the conversion of adsorbed MoCl4 and adsorbed SiH3 into adsorbed MoCl3 and adsorbed SiH3Cl on Si-terminated Mo3Si(110) was studied in r²SCAN+rVV10//rev-vdW-DF2 (remark: this method puts whole depositions too far uphill), where its reaction energy at infinite separation of the adsorbed species equals -0.55 eV.